Formula & System & Functional & Remark & Result \\
\hline
amorphous organosilicate dielectric (SiCOH) averaging 0.33 methyl groups per silicon atom (simulated as Si$_{30}$C$_{10}$O$_{55}$H$_{30}$) & one HF molecule & rev-vdW-DF2 on r2SCAN+rVV10 geometries & not checked against measurements; the glass is a bond-switching model; in some cells a lower path may be missing, or the gas only turns or shifts at the saddle & median percolation barrier for permeation through 5 glass cells, each measured from the free gas -0.12 eV; overall diffusion barrier along the optimal minimum-energy path (MEP) through the glass, referenced to the lowest-energy site (5-cell median) 0.41 eV \\
amorphous Al2O3 & one H2 molecule & r2SCAN+rVV10 & not checked against measurements; a learned potential made the glass & median percolation barrier for permeation through 5 glass cells, each measured from the free gas 2.03 eV; ZPE-corrected permeation barrier (highest point on the lowest-barrier path through the glass, relative to the free gas, median of 5 cells) 2.25 eV; overall diffusion barrier along the optimal minimum-energy path (MEP) through the glass, referenced to the lowest-energy site (5-cell median) 1.86 eV; migration energy E$_{m}$ including zero-point energy (highest point of the easiest path across the glass, relative to the most stable site, 5-cell median) 1.95 eV \\
compacted amorphous SiO$_{2}$ & one Ar atom, one amorphous cell, at its Si9O9 ring bottleneck, nearest atom 1.99 Å from the center in the gas-free matrix, minimum penetrant–matrix distance Ar–O 2.54 Å & r2SCAN+rVV10 & not checked against measurements; the glass is a bond-switching model & energy barrier for permeation from the gas phase to the highest saddle point on the most favourable path through the glass 2.20 eV; diffusion activation energy E$_{D}$ (maximum along the most favourable pathway through the glass, measured from the most stable site) 2.17 eV; zero-point energy (ZPE) correction to the energy barrier for permeation 0.03 eV \\
amorphous HfO2 & one N2 molecule & rev-vdW-DF2 on r2SCAN+rVV10 geometries & not checked against measurements; a learned potential made the glass; for the intact gas, which may also react with the glass; in some cells the gas reacts beyond the saddle, or a lower path may be missing, or the gas is partly an ion, which semilocal DFT favours, or the gas only turns or shifts at the saddle & median percolation barrier for permeation through 5 glass cells, each measured from the free gas 4.84 eV; overall diffusion barrier along the optimal minimum-energy path (MEP) through the glass, referenced to the lowest-energy site (5-cell median) 3.58 eV \\
a-C:H with 36 at.% H (modeled as C$_{96}$H$_{54}$) & one Kr atom, bottleneck in one amorphous cell, ringed by 21 C atoms, centred 1.72 Å from the closest atom of the unperturbed matrix, shortest contact d(Kr–H) = 2.11 Å & r2SCAN on r2SCAN+rVV10 geometries & not checked against measurements; the glass is a bond-switching model & energy barrier for permeation from the gas phase to the highest saddle point on the most favourable path through the glass 3.16 eV; diffusion activation energy E$_{D}$ (maximum along the most favourable pathway through the glass, measured from the most stable site) 2.29 eV \\
phosphosilicate glass (P/Si molar ratio 0.125, simulated as Si$_{32}$P$_{4}$O$_{74}$) & one Ar atom, at the bottleneck of one simulation cell, within a ring of 9 Si, 1 P and 10 O, centered 2.23 Å from the nearest atom of the unperturbed glass, shortest contact Ar···O 2.70 Å & r2SCAN on r2SCAN+rVV10 geometries & not checked against measurements; the glass is a bond-switching model & energy barrier for permeation from the gas phase to the highest saddle point on the most favourable path through the glass 1.27 eV; diffusion activation energy E$_{D}$ (maximum along the most favourable pathway through the glass, measured from the most stable site) 1.15 eV \\
amorphous Nb2O5 & one He atom, at one cell's bottleneck, in a ring of 5 Nb and 5 O atoms, centred 2.15 Å from the nearest atom of the undisturbed glass, closest contact He to O 2.26 Å & PBE0-D3(BJ) on r2SCAN+rVV10 geometries & not checked against measurements; a learned potential made the glass & energy barrier for permeation from the gas phase to the highest saddle point on the most favourable path through the glass 0.35 eV; diffusion activation energy E$_{D}$ (maximum along the most favourable pathway through the glass, measured from the most stable site) 0.37 eV \\
amorphous porous organosilicate (SiCOH) with a 2:3 molar ratio of methyl groups to silicon (Si$_{27}$C$_{18}$O$_{45}$H$_{54}$ structural model) & one Ne atom, closest guest–host pair Ne···O at 2.94 Å, in one cell's bottleneck centred 2.89 Å from the nearest atom of the glass without the guest & PBE0-D3(BJ) on r2SCAN+rVV10 geometries & not checked against measurements; the glass is a bond-switching model; a lower path may be missing & energy barrier for permeation from the gas phase to the highest saddle point on the most favourable path through the glass -0.05 eV; diffusion activation energy E$_{D}$ (maximum along the most favourable pathway through the glass, measured from the most stable site) 0.02 eV \\
borophosphosilicate glass with three B and two P to 14 Si (modelled as Si28B6P4O75) & one HCl molecule, at one cell's bottleneck, centred 1.49 Å from the nearest atom of the undisturbed glass, closest contact H to O 1.97 Å & rev-vdW-DF2 on r2SCAN+rVV10 geometries & not checked against measurements; the glass is a bond-switching model; for the intact gas, which may also react with the glass; the gas reacts beyond the saddle & energy barrier for permeation from the gas phase to the highest saddle point on the most favourable path through the glass 1.77 eV; diffusion activation energy E$_{D}$ (maximum along the most favourable pathway through the glass, measured from the most stable site) 2.27 eV \\
hydrogen-free silicon oxycarbide glass with 9 atomic percent carbon (simulated as Si$_{42}$C$_{10}$O$_{64}$) & one triplet O2 molecule, site: one cell's bottleneck, ring: 12 Si, 1 C, 11 O, center to nearest atom of undisturbed glass: 2.94 Å, shortest contact: O–O 2.63 Å & r2SCAN on r2SCAN+rVV10 geometries & not checked against measurements; the glass is a bond-switching model; the search can miss sites where the gas takes an electron or reacts; the barrier is only a lower bound for its path & energy barrier for permeation from the gas phase to the highest saddle point on the most favourable path through the glass 0.21 eV; diffusion activation energy E$_{D}$ (maximum along the most favourable pathway through the glass, measured from the most stable site) 0.30 eV \\
a-SiCN:H (39 at.% H, Si$_{36}$N$_{22}$C$_{28}$H$_{54}$) & one Kr atom, closest guest–host pair Kr···H at 2.51 Å, in one cell's bottleneck centred 1.09 Å from the nearest atom of the glass without the guest & r2SCAN on r2SCAN+rVV10 geometries & not checked against measurements; the glass is a bond-switching model & energy barrier for permeation from the gas phase to the highest saddle point on the most favourable path through the glass 1.20 eV; diffusion activation energy E$_{D}$ (maximum along the most favourable pathway through the glass, measured from the most stable site) 1.07 eV \\
a-SiCN:H (21 at.% H, Si$_{46}$N$_{32}$C$_{26}$H$_{28}$) & one NH3 molecule, bottleneck of a single cell, ring of 8 Si + 3 C + 5 N, center 1.33 Å from nearest unperturbed host atom, min. contact H–H 1.70 Å & r2SCAN+rVV10 & not checked against measurements; the glass is a bond-switching model; bonds of the glass change; for the intact gas, which may also react with the glass; counted from a lower form of the glass; a lower path may be missing & energy barrier for permeation from the gas phase to the highest saddle point on the most favourable path through the glass 2.59 eV; diffusion activation energy E$_{D}$ (maximum along the most favourable pathway through the glass, measured from the most stable site) 3.47 eV; zero-point energy (ZPE) correction to the energy barrier for permeation 0.14 eV \\
Si$_{4}$O$_{5}$N$_{2}$ with an amorphous structure & one triplet O2 molecule, site: one cell's bottleneck, ring: 6 Si, 3 N, 3 O, center to nearest atom of undisturbed glass: 1.85 Å, shortest contact: O–O 2.47 Å & r2SCAN on r2SCAN+rVV10 geometries & not checked against measurements; a learned potential made the glass; the search can miss sites where the gas takes an electron or reacts & energy barrier for permeation from the gas phase to the highest saddle point on the most favourable path through the glass 1.21 eV; diffusion activation energy E$_{D}$ (maximum along the most favourable pathway through the glass, measured from the most stable site) 1.30 eV \\
FSG (SiOF) with 7 at.% F (modeled as Si$_{36}$F$_{8}$O$_{68}$) & one Cl2 molecule, one amorphous cell, at its Si8O8 ring bottleneck, nearest atom 2.44 Å from the center in the gas-free matrix, minimum penetrant–matrix distance Cl–O 2.84 Å & PBE0-D3(BJ) on r2SCAN+rVV10 geometries & not checked against measurements; the glass is a bond-switching model & energy barrier for permeation from the gas phase to the highest saddle point on the most favourable path through the glass 0.92 eV; diffusion activation energy E$_{D}$ (maximum along the most favourable pathway through the glass, measured from the most stable site) 1.35 eV \\
non-crystalline SiC hydrogenated to 42 at.% H (cell formula Si$_{40}$C$_{44}$H$_{60}$) & one CH4 molecule, at the limiting aperture of a single model cell, centered 1.52 Å from the closest atom of the undeformed glass, with a nearest contact of 1.77 Å from diffusant H to network H & PBE0-D3(BJ) on r2SCAN+rVV10 geometries & not checked against measurements; the glass is a bond-switching model; a lower path may be missing & energy barrier for permeation from the gas phase to the highest saddle point on the most favourable path through the glass 1.26 eV; diffusion activation energy E$_{D}$ (maximum along the most favourable pathway through the glass, measured from the most stable site) 1.43 eV \\
TiO$_{2}$ with an amorphous structure & one Ne atom, one amorphous cell, at its Ti4O4 ring bottleneck, nearest atom 0.99 Å from the center in the gas-free matrix, minimum penetrant–matrix distance Ne–O 2.19 Å & PBE0-D3(BJ) on r2SCAN+rVV10 geometries & not checked against measurements; a learned potential made the glass; bonds of the glass change & energy barrier for permeation from the gas phase to the highest saddle point on the most favourable path through the glass 2.79 eV; diffusion activation energy E$_{D}$ (maximum along the most favourable pathway through the glass, measured from the most stable site) 2.48 eV \\